Simulation summary

HSEsol run on BaPdZn3 [Pm-3m], 2 GPa finished: density of states within about 0.2 eV of the Fermi energy = 0.339 states/eV per atom